Calculated properties

According to one-shot HSE06 on r2SCAN+rVV10 orbitals and geometries, an antipolar o-ZrO2 (001) film (Pbca, freestanding, 6 cation layers thick) (5 adsorbed H2O per face per 53 Å² surface unit cell, indices based on a 10.1 × 5.3 × 5.1 Å unit cell) (remark: the same calculation in r2SCAN+rVV10 missed its lab check; the bare film is only metastable) has an energy change from the bare film (per H2O taken up, negative if favorable) of -1.265 eV.
At the one-shot HSE06 on r2SCAN+rVV10 orbitals and geometries level, an unsupported (101) nanosheet comprising 5 cationic layers of t-HfO2 (P42/nmc) (2 adsorbed H2O per face per 45 Å² surface unit cell, indices based on a 3.6 × 3.6 × 5.2 Å unit cell) (remark: the same calculation in r2SCAN+rVV10 missed its lab check; the bare film is only metastable; it may have no barrier to the lower form; only metastable) shows an energy change from the bare film (per H2O taken up, negative if favorable) of -1.355 eV.
At the r2SCAN+rVV10 level, an unsupported (100) nanosheet comprising 8 cationic layers of t-Hf0.5Zr0.5O2 (P42/nmc) (3 HF adsorbed on each side of the slab per 37 Å² cell, Hf and Zr on alternating planes, indexed to a 3.6 × 3.6 × 5.2 Å bulk cell) (remark: not checked against measurements; the bare film is only metastable; it may have no barrier to the lower form; only metastable) shows an energy change from the bare film (per HF taken up, negative if favorable) of -2.089 eV.
At the r2SCAN on r2SCAN+rVV10 geometries level, free-standing wz-AlN(0001) (bulk space group P6_3mc, thickness of 6 cation layers) (2×2 cell, with 1 × (Cl⁻ added on the positive face and H⁺ added on the negative face) per 33 Å² cell, faces named by its polarization as cut) (remark: not checked against measurements; the film left that phase as it relaxed, and what it became depends on the search; the bare film is only metastable) shows an energy change from the bare film (per pair of charges put on the faces, taking up HCl, negative if favorable) of -9.356 eV.